Q: What does PBE+D3(BJ) give for Ta3Br8 in P-3m1, #164?
A: The unit cell dimension a is 7.035 Å, the lattice parameter c is 12.98 Å, the mass per unit volume is 7.056 g/cm^3, the mean nearest-neighbor separation is 2.625 Å and the average interlayer distance d is 6.491 Å.

Q: What does LDA give for the (110) surface of zinc-blende GaSb in F-43m (11.0 Å film)?
A: The CBM depth below vacuum is 4.4 eV.
When it is measured, the electron affinity is 4.06 eV (single crystal, (110) face, photoelectric threshold minus gap).

Q: What does HSE06@PBE give for an AlGa2Li3O6(010) slab in C2/m, #12 (slab thickness = 4.3 Å)?
A: The CBM depth below vacuum is 3.0 eV.

Q: What does PBEsol give for Al3NiPt in P3m1, #156?
A: The bulk modulus B is 151 GPa.

Task: estimate the LDA result for Cd replacing Al (site 4 of 4) in Al4Se3S in P3m1, #156 (on 1 of 16 sublattice sites).
Answer: theoretical largest energy gap near the Fermi level 0.813 eV and theoretical E_gap (HOMO-LUMO) 0.000 eV

Task: estimate the PBEsol result for the (11-20) surface of GeS in R3m (3.8 Å film) (remark: doubtful: the cells may differ in a second way, such as a distortion that only some of them made, so their differences needn't come from the stated change).
Answer: surface energy γ 0.2 J/m^2

Task: estimate the PBEsol result for a Fe4Cr(100) slab in C2/m, #12 (slab thickness = 11.4 Å).
Answer: surface energy γ 3.0 J/m^2

Task: estimate the rSCAN result for neutral antisite Co on the Ni sublattice in NiCoSi4 in Pmmn, #59 (pure-element reservoirs, 24-atom supercell) (remark: doubtful: it includes the strain energy of another functional's geometry).
Answer: E_form -0.1 eV

Q: What does HSE06 give for neutral antisite S on the Sn sublattice in a sheet of tin disulfide (SnS2) (36-atom host supercell)?
A: The ionisation energy is 7.2 eV.

Q: What does PBE give for neutral antisite Mo on the W sublattice in a sheet of MoWTe4 (biaxial strain ε_∥ = +0.8%, cell size 36 atoms)?
A: The ionisation energy is 4.8 eV.

Q: What does r2SCAN give for MoCo3 in Pm-3m?
A: The DOS near E_F (about ±0.2 eV) is 0.498 states/eV per atom, the mean magnitude of the group velocity on the Fermi surface is 3.033 10⁵ m/s, the spin polarization near the Fermi level is 0.61 % and the largest on-site spin moment is 0.503 Bohr magnetons.

Q: What does LDA give for a two-dimensional crystal of BiSbSeTe2 in R3m, #160 (3-layer)?
A: The CBM effective mass is 0.08 m_0.

Q: What does rVV10 give for a two-dimensional crystal of Fe2SSe in P2_1/m, #11 (2-layer) (remark: doubtful)?
A: The cleavage energy is 0.5 J/m^2.

Task: estimate the PET-OMat-S (machine-learned potential) result for TaTiC2 in R-3m, #166.
Answer: cell volume per atom 11 Å³/atom

Task: estimate the MACE-MPA-0 (machine-learned potential) result for MoNbS4 in Cm, #8 (remark: doubtful: it includes the strain energy of another functional's geometry).
Answer: ΔH_f -0.9 eV per atom

Q: What does PBE give for a neutral In vacancy in InCuAu2 in P4/mmm, #123 ((001)-oriented, in-plane biaxial strain of +1%, supercell size 32 atoms)?
A: The DOS near E_F (about ±0.4 eV) is 0.319 states/eV per atom.